[r2SCAN] Al6SbAs5 [Cm], on the lattice of Ga6SbAs5: calculated minimum direct band gap = 0.420 eV